First-principles data

With r²SCAN+rVV10, we obtain for Al₂Ge₂TeO₁₀ (space group P4₂/mnm) a mean electron mass of 0.40 electron masses.
Calculations on AlBeZnLiSe₄ (space group Pc) with r²SCAN+rVV10, without spin-orbit coupling, over all directions yield a mean electron mass of 0.25 electron masses.
Calculations on NbNa₂KS₄ (space group P4̄2₁c) with r²SCAN+rVV10 yield a mean electron mass of 1.32 electron masses.
Calculations on cadmium chloride (CdCl₂) (space group P4₂/mnm) with r²SCAN+rVV10 yield a mean electron mass of 0.33 electron masses.
Calculations on As4S6 (space group Fd-3m) with r²SCAN+rVV10, without spin-orbit coupling, over all directions yield a mean electron mass of 1.01 electron masses.
Calculations on delafossite-type CuNdO₂ with r²SCAN, over all directions yield a mean electron mass of 0.65 electron masses.
Calculations on GeAs₂O₇ (space group C2) with r²SCAN+rVV10 yield a mean electron mass of 0.38 electron masses.
Calculations on strontium sulfate (SrSO₄) (space group I4₁/a) with HSE06 with spin-orbit coupling where it matters, over all directions yield a mean electron mass of 0.46 electron masses.
Calculations on VAg₂KO₄ (space group I4/mcm) with r²SCAN+rVV10 yield a mean electron mass of 2.81 electron masses.
Calculations on GaAsO4 (space group P21/c) with r²SCAN+rVV10 yield a mean electron mass of 0.30 electron masses.
Calculations on radium oxide (RaO) (space group Fm3̄m) with HSE06 with spin-orbit coupling where it matters, over all directions yield a mean electron mass of 0.49 electron masses.
With HSE06 with spin-orbit coupling where it matters, over all directions, we obtain for beryllium silicon nitride (BeSiN₂) (space group Pmc2₁) a mean electron mass of 0.46 electron masses.